compound; symmetry; system; experiment; method; theoretical bandgap [eV]
ordered Sn0.5Ge0.5Te; R3m; (11-20) face, 4.3 Å thin film; -; PBEsol; 0.5
ScGe2SbS5; P3m1; -; -; rVV10; 0.8
Cd2HgS2Se; P3m1; (11-20) face, 6.4 Å thin film; -; BLYP; 1.5
ferroelectric LiNbO3; -; -; optical gap = 3.8 eV (optical absorption); PBE0; 5.7